DFT results

When an O vacancy with added N (charge 0; spin moment 1 μB; 1.3 Å into the amorphous InGaZnO4 from the interface; nearest its centre are N at 0.0 Å, Ga at 1.9 Å and In at 2.2 Å) in a stack of amorphous SiO2 on amorphous InGaZnO4 is calculated with PBEsol on HSE06 geometries (remark: atoms' shifts narrowly missed their lab check; one small model of the interface), the initial-state contribution to the defect-induced O 1s binding-energy shift ΔEB of an individual atom 3.0 Å from the defect center (algebraically higher of 2 distinct shifts at that distance) is 0.22 eV, the mean defect-induced chemical shift of the oxygen 1s binding energy (initial state, 2 atoms at 3.1 Å from the defect centre) is 0.00 eV, the defect-induced initial-state Zn 2p core-level shift for one atom 3.2 Å from the defect center is 0.06 eV, the initial-state contribution to the defect-induced O 1s binding-energy shift ΔEB of an individual atom 3.2 Å from the defect center (algebraically lower of 2 distinct shifts at that distance) is -0.03 eV, the initial-state contribution to the defect-induced O 1s binding-energy shift ΔEB of an individual atom 3.2 Å from the defect center (algebraically higher of 2 distinct shifts at that distance) is 0.08 eV and the mean defect-induced chemical shift of the oxygen 1s binding energy (initial state, 2 atoms at 3.3 Å from the defect centre) is -0.04 eV. When an O vacancy (charge 0; 5.1 Å into the amorphous Al2O3 from the interface; nearest its centre are Al at 1.5 Å, Al at 1.8 Å and Al at 2.0 Å) in a stack of non-crystalline HfO₂ layer over a non-crystalline Al₂O₃ underlayer is calculated with PBEsol on HSE06 geometries (remark: atoms' shifts narrowly missed their lab check; one small model of the interface), the defect-induced initial-state O 1s core-level shift for one atom 3.4 Å from the defect center is 0.00 eV, the defect-induced initial-state Al 2p core-level shift for one atom 3.4 Å from the defect center is -0.17 eV and the defect-induced initial-state O 1s core-level shift for one atom 3.6 Å from the defect center is -0.05 eV. When an O vacancy (4.1 Å into the monoclinic HfO2(010) from the electrode's outer plane; nearest its centre are O at 0.2 Å, Hf at 2.0 Å and Hf at 2.0 Å) in a stack of m-HfO₂(010) with TiN(001) top and bottom electrodes and 7.5 additional O atoms per nm² is calculated with PBEsol on r2SCAN geometries (remark: atoms' shifts narrowly missed their lab check; one small model of the interface; includes a wider rearrangement of the stack; atoms move off their sites; the defect has rebonded away from its first site; a lower structure may be missing), the initial-state contribution to the defect-induced O 1s binding-energy shift ΔEB of an individual atom 3.5 Å from the defect center (algebraically lower of 2 distinct shifts at that distance) is 0.03 eV, the initial-state contribution to the defect-induced O 1s binding-energy shift ΔEB of an individual atom 3.5 Å from the defect center (algebraically higher of 2 distinct shifts at that distance) is 0.20 eV, the defect-induced initial-state Hf 4f core-level shift for one atom 3.5 Å from the defect center is 0.08 eV, the defect-induced initial-state O 1s core-level shift for one atom 3.6 Å from the defect center is 0.04 eV and the defect-induced initial-state O 1s core-level shift for one atom 3.7 Å from the defect center is 0.02 eV. We ran PBEsol on HSE06+D3(BJ) geometries on an O dangling bond (backed by two Al) (charge 0; spin moment 1 μB; 1.7 Å into the amorphous Al2O3 from the interface; nearest its centre are O at 0.0 Å, Al at 1.8 Å and Al at 1.9 Å) in a stack of amorphous Al2O3 on monolayer MoS2 (remark: atoms' shifts narrowly missed their lab check; one small model of the interface) and found that its defect-induced initial-state O 1s core-level shift for one atom 0.0 Å from the defect center is -0.98 eV, its defect-induced initial-state Al 2p core-level shift for one atom 1.8 Å from the defect center is -0.41 eV, its defect-induced initial-state Al 2p core-level shift for one atom 1.9 Å from the defect center is -0.43 eV, its initial-state contribution to the defect-induced O 1s binding-energy shift ΔEB of an individual atom 2.6 Å from the defect center (algebraically lower of 2 distinct shifts at that distance) is -0.23 eV, its initial-state contribution to the defect-induced O 1s binding-energy shift ΔEB of an individual atom 2.6 Å from the defect center (algebraically higher of 2 distinct shifts at that distance) is 0.24 eV and its defect-induced initial-state O 1s core-level shift for one atom 2.7 Å from the defect center is 0.01 eV.